Calculated properties

## Hf2ZrCrC4 (C2/m)
DFT-r2SCAN results
density of states within about 0.2 eV of the Fermi level: 0.268 states/eV per atom
spin polarisation near the Fermi level: 54.74 %
largest spin moment on one atom: 2.323 μB